{"formula": "La5MgZn6", "sg": "Immm", "xc": "DFT-r2SCAN", "DOS at the Fermi level [per eV per atom]": 0.73}
{"formula": "Na2IrH7", "sg": "C2/c", "xc": "r2SCAN+rVV10", "effective mass mn* for electrons 12° away from the a axis [m₀]": 0.47, "effective electron mass in the b direction [m₀]": 0.74, "electron effective mass at 12° from c* [m₀]": 0.81}
{"formula": "TaPt6Cu", "sg": "P4/mmm", "xc": "DFT-r2SCAN", "formation energy [eV atom⁻¹]": -0.51}
{"formula": "γ-Co2Zn11", "xc": "DFT-r2SCAN", "DOS at the Fermi level [per eV per atom]": 0.26}
{"formula": "Cu3Zn", "sg": "I4/mmm", "xc": "DFT-r2SCAN", "ρλ along the worst axis [×10⁻¹⁶ Ω m²]": 6.94}
{"formula": "K2SnAs2S6", "sg": "P-3", "xc": "r2SCAN+rVV10", "average K Bader charge [e]": 0.83, "average Sn Bader charge [e]": 1.69, "average As Bader charge [e]": 0.82, "average S Bader charge [e]": -0.83}
{"formula": "Y7Ni2Te2", "sg": "Imm2", "xc": "DFT-r2SCAN", "elastic constant C44 [GPa]": 23.1, "elastic constant C55 [GPa]": 30.5, "elastic constant C66 [GPa]": 40.0}
{"formula": "Y2ScRhAl3Ge2", "sg": "Amm2", "xc": "DFT-r2SCAN", "optical dielectric constant (real part, 633 nm)": 12, "Im(ε) at 633 nm": 19}
{"formula": "FeNi6Sb", "sg": "P4/mmm", "xc": "DFT-r2SCAN", "plasma frequency ωp [eV]": 1.79, "vF,rms [×10⁵ m/s]": 1.33, "figure of merit ρ0λ [×10⁻¹⁶ Ω m²]": 24.0, "lowest plasma frequency ωp [eV]": 1.19, "max. plasma freq. [eV]": 2.03, "product of resistivity and electron mean free path along the most favourable axis [×10⁻¹⁶ Ω m²]": 18.9}
{"formula": "Zr2ZnAl", "sg": "P4/mmm", "xc": "DFT-r2SCAN", "electron occupation of the 4d subshell per zirconium atom": 3.3, "barycentre of the filled part of the Zr 4d band referenced to the Fermi energy [eV]": -1.71, "electron occupation of the 3d subshell per zinc atom": 9.9, "barycentre of the filled part of the Zn 3d band referenced to the Fermi energy [eV]": -7.21, "electron occupation of the 3p subshell per aluminum atom": 2.5, "barycentre of the filled part of the Al 3p band referenced to the Fermi energy [eV]": -2.48}
{"formula": "RaSr2Mn2Si4O14", "sg": "C2", "xc": "r2SCAN+U", "V/N [Å³/atom]": 13.0}
{"formula": "Ni9Cu2Zn", "sg": "P4/mmm", "xc": "DFT-r2SCAN", "interband part of Im ε(ω) at a photon energy of 3 eV": 9.8, "interband part of Im ε(ω) at a photon energy of 5 eV": 7.4}
{"formula": "V5Ga4", "sg": "I4/mmm", "xc": "DFT-r2SCAN", "V/N [Å³/atom]": 14.0}
{"formula": "Sr6FeRu2O12", "sg": "C2/m", "xc": "r2SCAN+U", "DOS at the Fermi level [per eV per atom]": 0.25}
{"formula": "Pb4CmF11", "sg": "R3m", "xc": "DFT-r2SCAN", "magnetic moment per Cm site [μB]": 6.51}
{"formula": "Y2MgRh4Ge3", "sg": "P-4m2", "xc": "DFT-r2SCAN", "nearest-neighbour Rh–Ge distance [angstrom]": 2.42, "nearest-neighbour Mg–Rh distance [angstrom]": 2.56, "nearest-neighbour Y–Rh distance [angstrom]": 3.12}